DFT results

Calculations on substitutional Pd on the Nb site in NbAu2 (P6/mmm, hexagonal) (1 in 9) with r2SCAN (remark: doubtful) yield a substitution energy of 0.88 eV. With PBEsol, we obtain for SnGe (C2/m, monoclinic) a formation energy of 0.08 eV per atom.